Calculated properties

[r2SCAN+rVV10] BaSrNBr [R-3m]: volume per atom = 26 Å³ per atom